First-principles data

CsLi2N in P1, #1
functional: PBEsol
remark: doubtful
static dielectric constant: 25.5

BaPd2Sn2 in C2/m, #12, ε = +2.4% along [100], all other strain components zero
functional: r2SCAN
density of states within about 0.2 eV of the Fermi level: 0.517 states/eV per atom
energy relative to the unstrained cell: 3.087 meV/atom
uniaxial stress, positive in tension: 1.624 GPa

SiGe13 in I-4m2
functional: HSE06
electron effective mass: 0.14 electron masses

CuRh2Pt in I-4m2, #119
functional: r2SCAN+SOC
formation energy: -0.05 eV per atom

Ta2MoPd in Fm-3m, #225
functional: OFR2
formation energy: -0.11 eV per atom

Mg2Sc2Ni in I4/mmm, #139, -2% (001) biaxial strain
functional: MACE-MPA-0 (machine-learned potential)
energy relative to the unstrained cell: 4.597 meV/atom
mean in-plane stress, positive in tension: -1.805 GPa

NaVOCl4 in C2
functional: rVV10
remark: doubtful
hole mass (harmonic mean over directions): 3.244 m_e

LaAg5 in F-43m, #216
functional: vdW-DF
calculated band gap: 0.00 eV